hybrid DFT (HSE06) predicts that a neutral missing In atom (v(In)) (next to 3 As and 1 P) in In₂Ga₂PAs₃ (space group No. 6) (32-atom simulation cell) has a calculated widest gap near the Fermi level of 0.468 eV and a calculated gap between filled and empty levels of 0.000 eV. hybrid DFT (HSE06) predicts that a Ba substitutional on K (Ba(K)) (site 1 of 2) in K₂ScTlCl₆ (space group No. 146) (substitution level 1/8) has a calculated widest gap near the Fermi level of 4.415 eV, a calculated gap between filled and empty levels of 0.000 eV, a net spin moment of the cell of 1 μB and a largest spin moment on one atom of 0.231 μB. HISS gives Pd substituting for Zr in Ruddlesden-Popper Ba2ZrO4 (space group I4/mmm) (1 in 5) a calculated widest gap near the Fermi level of 4.603 eV and a calculated gap between filled and empty levels of 4.603 eV. DFT (r2SCAN) gives K₂YBiS₄ (space group No. 10) a calculated widest gap near the Fermi level of 2.488 eV and a calculated gap between filled and empty levels of 2.488 eV. DD-PBE0 predicts that Ba4N2HBr (space group R-3m) has a calculated widest gap near the Fermi level of 2.295 eV and a calculated gap between filled and empty levels of 2.295 eV. hybrid DFT (HSE06) gives a neutral Nb-on-La antisite in Ba2LaNbO6 (space group P21/c) (40-atom cell) (remark: doubtful: the moment doesn't fit the electron count, so bands are partly filled on this k-mesh) a calculated widest gap near the Fermi level of 2.592 eV, a calculated gap between filled and empty levels of 0.000 eV, a net spin moment of the cell of 1.5 μB and a largest spin moment on one atom of 0.826 μB. hybrid DFT (HSE06) gives a Sb substitutional on Si (Sb(Si)) in HfGe₂SiO₈ (space group No. 6) (substitution level 1/4) a calculated widest gap near the Fermi level of 3.192 eV and a calculated gap between filled and empty levels of 0.000 eV. optB88-vdW gives a Hg substitutional on In (Hg(In)) in InAt₃ (space group No. 12) (substitution level 1/8) a calculated widest gap near the Fermi level of 0.763 eV and a calculated gap between filled and empty levels of 0.000 eV. hybrid DFT (HSE06) gives an Al substitutional on Ge (Al(Ge)) in a sheet of germanium(II) selenide (doped with 3.7% aluminum) a calculated widest gap near the Fermi level of 1.817 eV, a calculated gap between filled and empty levels of 1.817 eV, a net spin moment of the cell of 1 μB and a largest spin moment on one atom of 0.180 μB. DFT (r2SCAN) gives neutral interstitial Mn (Mnᵢ) in Mn₃WO₆ (space group No. 148) (40-atom simulation cell) (remark: not the ground state) a calculated widest gap near the Fermi level of 0.849 eV and a calculated gap between filled and empty levels of 0.849 eV. CAM-B3LYP gives a Sb substitutional on Bi (Sb(Bi)) in bismuth orthovanadate (space group No. 5) (substitution level 1/4) a calculated widest gap near the Fermi level of 6.851 eV and a calculated gap between filled and empty levels of 6.851 eV. DFT (r2SCAN) predicts that a Te substitutional on Se (Te(Se)) in Mg₂CdHgSe₄ (space group No. 121) (substitution level 1/16) has a calculated widest gap near the Fermi level of 1.379 eV and a calculated gap between filled and empty levels of 1.379 eV.